Simulation summary

TlHfPS5 in P-1 by DFT-HSE06 → computed energy gap 2.70 eV